Simulation summary

formula & space group & case & functional & result \\
\hline
barium scandium niobium oxide Ba3ScNb2O9 & P-3m1 & La on the Ba site (site 2 of 2), 1 in 6 & hybrid DFT (HSE06) & density of electronic states g(E) within roughly 0.4 eV on either side of the Fermi level 0.228 states/eV per atom \\
Sr5Si2Bi & I4/mcm & - & SCAN & density of electronic states g(E) within roughly 0.4 eV on either side of the Fermi level 0.295 states/eV per atom \\
tantalum chromium gallium carbide TaCrGaC & P-6m2 & neutral missing Cr atom, 32-atom cell & GAM & density of electronic states g(E) within roughly 0.4 eV on either side of the Fermi level 0.490 states/eV per atom; spin polarization near the Fermi level 20.52 %; M_tot per cell 10.36 Bohr magnetons; maximum atom-resolved spin moment 2.015 Bohr magnetons \\
Ba3Zr2TaO9 & P-3m1 & - & r2SCAN+rVV10 & density of electronic states g(E) within roughly 0.4 eV on either side of the Fermi level 0.186 states/eV per atom \\
intermetallic Sr2ScPt4Zn3 & C222 & Al on the Zn site (5-fold site), 1 in 9 & DFT (r2SCAN) & density of electronic states g(E) within roughly 0.4 eV on either side of the Fermi level 0.409 states/eV per atom \\
C14 TaCo2 & P63/mmc & Mo on the Ta site, 1 in 12 & r2SCAN+rVV10 & density of electronic states g(E) within roughly 0.4 eV on either side of the Fermi level 1.187 states/eV per atom; spin polarization near the Fermi level -17.34 %; M_tot per cell 38.31 Bohr magnetons; maximum atom-resolved spin moment 1.693 Bohr magnetons \\
SrNiSiN & P4/nmm & O on the N site, 1 in 8 & GAM & density of electronic states g(E) within roughly 0.4 eV on either side of the Fermi level 0.368 states/eV per atom \\
zirconium platinum nickel silicide Zr2Pt3NiSi4 & P-4m2 & neutral missing Pt atom (5-fold site), 40-atom cell & DFT (r2SCAN) & density of electronic states g(E) within roughly 0.4 eV on either side of the Fermi level 0.414 states/eV per atom \\